LAK ΔSCF on r2SCAN geometries gives an O atom (neighbours Zn at 1.94 Å (which has 4 O), In at 2.05 Å (5 O), In at 2.06 Å (5 O)) in a-InGaZnO4 (cooling rate 270 K/ps) (sample 2, generated by quenching, no defect introduced) (remark: not checked against measurements; a learned potential made the glass) a core-electron binding energy shift ΔCEBE of O 1s from the O mean in the defect-free film of -0.80 eV.
PBEsol ΔSCF on HSE06 geometries gives an O atom (bonded to 2 Si at 1.61 to 1.63 Å with an angle of 126°; 3.3 Å from the defect's centre; 5.4 Å into the amorphous Si4O5N2 from the interface) at a Si dangling bond (backed by two N and one O) with added F (charge 0; 2.4 Å into the amorphous Si4O5N2 from the interface) in a stack of Si4O5N2 on Si(001) (remark: atoms' shifts narrowly missed their lab check; one small model of the interface) an O 1s chemical shift relative to the same atom in the absence of the defect of -0.10 eV, an O 1s ΔBE, initial-state part (with defect minus without, same atom) of -0.15 eV and a final-state component of the O 1s CLS vs. the same atom in the defect-free cell of 0.05 eV.
PBEsol ΔSCF on r2SCAN+rVV10 geometries predicts that an O atom (bonded to C, and to Si and Ti of the surface) of intact adsorbed CoCp(CO)2 on bare C54-phase TiSi2(001) (coverage = 0.64/nm2) (remark: not checked against measurements; the thin slab distorts; the surface is metastable, as it has a lower form; at best metastable, as a reacted form is lower; a bond of the surface opens) has a core-level O 1s binding-energy shift (relative to O bonded to C in gaseous CoCp(CO)2, after adding the adsorbate-free surface's work function) of -3.44 eV.
PBEsol ΔSCF on r2SCAN geometries gives a F–Hf defect pair (F(O)–Hf(Si)) in quartz (silicon(IV) oxide) in P3221 (charge +1, atom: O with 1 Si at 1.62 Å and 1 Hf at 1.89 Å, 1.9 Å from the defect) (remark: such values missed their lab check) a change in oxygen 1s binding energy from its perfect-crystal value of 0.00 eV.
r2SCAN ΔSCF predicts that a Zr–H defect pair (Zr(Al)–H(i)) in alpha-aluminum(III) oxide (charge 0, atom: O with 3 Al at 1.85 to 1.95 Å and 1 Zr at 2.02 Å, 2.0 Å from the defect) (remark: such values missed their lab check) has a change in oxygen 1s binding energy from its perfect-crystal value of -0.06 eV, an initial-state O 1s binding-energy shift with respect to the pristine crystal of 0.18 eV and a screening contribution to the O 1s binding-energy shift with respect to the pristine crystal of -0.24 eV.
r2SCAN ΔSCF predicts that an O atom (neighbours Ga at 1.84 Å (which has 3 O), Ga at 2.02 Å (5 O), In at 2.05 Å (5 O); 2.91 Å from the defect) at an O vacancy holding one H (charge -1; as H on metal; the missing O was bonded to 2 In and 1 Ga; nearest metals Ga at 1.9 Å, In at 2.2 Å, In at 2.5 Å, In at 3.5 Å and In at 3.7 Å) in non-crystalline In–Ga–Zn oxide with [In]:[Ga]:[Zn] = 3:1:1 (remark: not checked against measurements; a learned potential made the glass; it may ionize in a larger cell; metals trap two of the electrons, and in HSE06 such forms are almost never as stable as charge +1; without the cell's charged background, about 0.2 eV higher per unit of positive charge) has a core-electron binding energy shift ΔCEBE of O 1s from the O mean in the defect-free film of -0.25 eV.
PBEsol ΔSCF on r2SCAN+rVV10 geometries gives an O atom (bonded to H and C) of intact adsorbed acetic acid on pristine p(2×2)-reconstructed Si(100) with buckled dimers (coverage = 0.85/nm2) (remark: not checked against measurements) a binding-energy shift ΔEb of the O 1s photoemission peak, taking O attached to both H and C in gas-phase AcOH as zero of -2.94 eV.
HSE06 ΔSCF on r2SCAN geometries gives an O atom (of a hydroxyl; neighbours Zn at 1.96 Å (which has 3 O), Ga at 1.96 Å (5 O), Zn at 2.24 Å (5 O); H at 1.004 Å; 1.0 Å from the defect) at interstitial H (charge -1; as a hydroxyl; nearest metals Ga at 2.4 Å, Zn at 2.4 Å, Zn at 2.6 Å, Zn at 2.7 Å and Zn at 2.9 Å) in amorphous In-Ga-Zn oxide (In:Ga:Zn = 2:1:2) (remark: a learned potential made the glass; metals trap two of the electrons, and in HSE06 such forms are almost never as stable as charge +1; includes a lasting rearrangement of the glass; without the cell's charged background, about 0.2 eV higher per unit of positive charge) a core-electron binding energy shift ΔCEBE of O 1s from the O mean in the defect-free film of 0.70 eV.